DFT-PBEsol gives GdFeInO4 (I4mm, tetragonal) an enthalpy of formation of -2.0 eV/atom. DFT-r2SCAN gives TiWO5 (Pmm2, orthorhombic) an enthalpy of formation of -2.6 eV/atom. DFT-r2SCAN predicts that InGa3AlNAs4 (Cm, monoclinic) has an enthalpy of formation of -0.4 eV/atom. PET-MAD-S 1.6 (machine-learned potential) gives PbSnPSb (R3m) (remark: doubtful: it includes the strain energy of another functional's geometry) an enthalpy of formation of 0.0 eV/atom. optB88-vdW predicts that Si2CN (R-3m, rhombohedral) (remark: doubtful: it includes the strain energy of another functional's geometry) has an enthalpy of formation of 0.3 eV/atom. MACE-MPA-0 (machine-learned potential) gives ordered SnS0.5Se0.5 (Pmn2_1, orthorhombic) (remark: doubtful: it includes the strain energy of another functional's geometry) an enthalpy of formation of -0.4 eV/atom. PET-OMat-S (machine-learned potential) predicts that WHfS2Se2 (Pm) (remark: doubtful: it includes the strain energy of another functional's geometry) has an enthalpy of formation of -0.9 eV/atom. DFT (LDA) predicts that MgY2O4 (I4/mmm, tetragonal) (remark: doubtful: it includes the strain energy of another functional's geometry) has an enthalpy of formation of -3.6 eV/atom. DFT-PBEsol gives Mg3SnO (Pm-3m, cubic) an enthalpy of formation of -1.1 eV/atom. DFT-PBEsol gives AlBN2 (P3m1, trigonal) an enthalpy of formation of -1.1 eV/atom. DFT (LDA) gives GaB7N4Sb4 (Pmm2) (remark: doubtful: it includes the strain energy of another functional's geometry) an enthalpy of formation of 0.2 eV/atom. DFT-PBE gives CdSnSeTe (P3m1) an enthalpy of formation of -0.4 eV/atom.